Computed values

surface reaction Ru(CO)3_ads → Ru(CO)2_ads + CO_ads over Ru(0001) by harmonic transition-state theory on rev-vdW-DF2 (remark: this method missed its lab check on barriers; only an estimate, as no saddle converged) → log10 of the forward rate constant in s⁻¹ (200 °C) 11.0, log10 of the forward rate constant in s⁻¹ (300 °C) 11.3, log10 of the forward rate constant in s⁻¹ (400 °C) 11.6, log10 of the backward rate constant in s⁻¹ (300 °C, per site at unit coverages) 10.1
surface reaction Mo(CO)2_ads → Mo(CO)_ads + CO_ads over Mo(111) by harmonic transition-state theory on r²SCAN+rVV10//rev-vdW-DF2 (remark: the same calculation in rev-vdW-DF2 missed its lab check on barriers; the saddle has no imaginary mode on a rigid slab) → log10 of the forward rate constant in s⁻¹ (200 °C) 9.9, log10 of the forward rate constant in s⁻¹ (300 °C) 10.6, log10 of the forward rate constant in s⁻¹ (400 °C) 11.0, log10 of the backward rate constant in s⁻¹ (300 °C, per site at unit coverages) 10.3